DFT results

rhombohedral Li2TaNbSe6 (space group R3)
functional: SCAN+rVV10
remark: doubtful: the cell isn't fully relaxed
formation energy from the elements: -0.87 eV per atom

orthorhombic HfNb2Ni6Ga3 (space group Immm)
functional: BEEF-vdW
formation energy from the elements: -0.42 eV per atom

orthorhombic ZrIr (space group Cmcm)
functional: HSE06 hybrid DFT
formation energy from the elements: -0.95 eV per atom

tetragonal BePbGe2P4 (space group I-4)
functional: DFT-LDA
remark: doubtful: it includes the strain energy of another functional's geometry
formation energy from the elements: 0.08 eV per atom

orthorhombic InGa2N2As (space group Imm2)
functional: MACE-MPA-0 (machine-learned potential)
remark: doubtful: it relaxed to a cell whose proportions differ from the given one's by over 8%
formation energy from the elements: -0.13 eV per atom

monoclinic Hg6S2Te3Se (space group Cm)
functional: DFT-LDA
remark: doubtful: it includes the strain energy of another functional's geometry
formation energy from the elements: -0.16 eV per atom

TiIrRhAl6 (space group P4mm)
functional: SCAN
remark: doubtful: it includes the strain energy of another functional's geometry
formation energy from the elements: -0.58 eV per atom

orthorhombic ScSbO4 (space group Cmmm)
functional: MACE-MPA-0 (machine-learned potential)
formation energy from the elements: -2.50 eV per atom

tetragonal AgRhCo4Al6 (space group I4/mmm)
functional: HSE06 hybrid DFT
formation energy from the elements: -0.49 eV per atom

monoclinic Li2In2SeS3 (space group C2)
functional: r2SCAN meta-GGA
formation energy from the elements: -1.12 eV per atom

tetragonal Fr2CuBr5 (space group P4/mmm)
functional: GGA-PBEsol
formation energy from the elements: -1.11 eV per atom

Sc2PdGa3 (space group P3m1)
functional: r2SCAN+SOC
formation energy from the elements: -0.77 eV per atom

tetragonal InAu2Al (space group P4/mmm)
functional: GGA-PBEsol
formation energy from the elements: -0.13 eV per atom

monoclinic Ag2HgSiSeTe3 (space group Cm)
functional: DFT-LDA
formation energy from the elements: -0.08 eV per atom

tetragonal TiTe4 (space group P4/mcc)
functional: GGA-PBEsol
formation energy from the elements: -0.45 eV per atom

trigonal InAl5P4Sb2 (space group P3m1)
functional: DFT-LDA
formation energy from the elements: -0.35 eV per atom

Be2SSe (space group I-42d)
functional: vdW-DF3-opt1
remark: doubtful: it includes the strain energy of another functional's geometry
formation energy from the elements: -1.06 eV per atom

tetragonal InAlAsBi (space group P-4m2)
functional: r2SCAN meta-GGA
formation energy from the elements: -0.21 eV per atom

AuCN (space group P6mm)
functional: optB86b-vdW
formation energy from the elements: 0.36 eV per atom

monoclinic Sr2RuHgO6 (space group C2/m)
functional: HSE06 hybrid DFT
formation energy from the elements: -1.52 eV per atom

cubic V2MoIr (space group Fm-3m)
functional: r2SCAN meta-GGA
formation energy from the elements: -0.40 eV per atom

hexagonal LaAlO3 (space group P63/mmc)
functional: GGA-PBEsol
formation energy from the elements: -3.13 eV per atom
experimental value: La2Al2O6 (R-3c): formation enthalpy -3588 kJ/mol (298 K)

tetragonal AuHg2GaTe4 (space group I-42m)
functional: MACE-MPA-0 (machine-learned potential)
formation energy from the elements: -0.23 eV per atom

monoclinic WMo2S5Te (space group Cm)
functional: DFT-LDA
formation energy from the elements: -0.98 eV per atom

triclinic Na2YCuI5Br (space group P1)
functional: HSE06 hybrid DFT
formation energy from the elements: -1.41 eV per atom

Zr4Ta4AgAu3 (space group I4mm)
functional: r2SCAN meta-GGA
formation energy from the elements: -0.28 eV per atom

orthorhombic BaZnAuGa2 (space group Imm2)
functional: r2SCAN+SOC
formation energy from the elements: -0.54 eV per atom

ZrNi2Al (space group P63/mmc)
functional: HSE06 hybrid DFT
formation energy from the elements: -0.66 eV per atom

monoclinic InAlGa2Se6 (space group Cm)
functional: GGA-PBEsol
formation energy from the elements: -0.56 eV per atom

TiMo2AlC2 MAX phase
functional: LAK
formation energy from the elements: -0.49 eV per atom

InScB2N4 (space group I-42m)
functional: rVV10
remark: doubtful: it includes the strain energy of another functional's geometry
formation energy from the elements: -0.44 eV per atom

tetragonal CaAu2Sn2 (space group I4/mmm)
functional: OFR2
formation energy from the elements: -0.42 eV per atom